Simulation summary

## Co(401) (space group Fm-3m, No. 225), miscut from (100), without reconstruction
RPBE on rescaled PBEsol geometries results
remark: not checked against measurements
work function: 4.17 eV
measured: Co (fcc, Fm-3m): work function = 5 eV